{"formula": "K₂TaNbO₆", "sg": "No. 99", "case": "-1.6% (001) biaxial strain", "xc": "GGA-PBE", "remark": "doubtful", "CBM effective mass [m0]": 0.43}
{"formula": "NaBiS₂ (sodium bismuth sulfide)", "sg": "No. 65", "xc": "GGA-PBEsol", "CBM effective mass [m0]": 0.14}
{"formula": "MgIr₂O₄", "sg": "No. 227", "xc": "LDA", "CBM effective mass [m0]": 0.53}
{"formula": "ZrGeSi₂O₈", "sg": "No. 82", "case": "under biaxial strain of +1.5% in the (001) plane, other dimensions fixed", "xc": "GGA-PBEsol", "CBM effective mass [m0]": 0.40}
{"formula": "ordered Ge₀.₅Si₀.₅O₂", "sg": "No. 9", "xc": "r²SCAN", "CBM effective mass [m0]": 0.52}
{"formula": "MoSSe", "sg": "P63mc", "xc": "LDA", "CBM effective mass [m0]": 0.51}
{"formula": "TiO₂ (titanium dioxide)", "sg": "No. 152", "case": "uniaxial strain ε = -1% along [0001]", "xc": "GFN1-xTB (tight binding)", "CBM effective mass [m0]": 1.98, "experiment": "unstrained TiO2 (anatase, I41/amd): electron mass 1 m_e (approximate)"}
{"formula": "Mg₃Y₂Bi₄", "sg": "No. 215", "xc": "GGA-PBEsol", "CBM effective mass [m0]": 0.14}
{"formula": "Ca₃AsPO₈", "sg": "No. 160", "case": "uniaxial strain ε = +2% along [112̄0]", "xc": "GGA-PBEsol", "CBM effective mass [m0]": 0.51}
{"formula": "ordered Sc₀.₅In₀.₅N", "sg": "No. 166", "xc": "revTPSS", "remark": "doubtful", "CBM effective mass [m0]": 0.20}
{"formula": "LiPt₂InF₈", "sg": "No. 97", "xc": "GGA-PBE", "CBM effective mass [m0]": 1.23}
{"formula": "GaSc₃O₆", "sg": "No. 146", "case": "under biaxial strain of +2% in the (0001) plane, other dimensions fixed", "xc": "rev-vdW-DF2", "CBM effective mass [m0]": 1.86}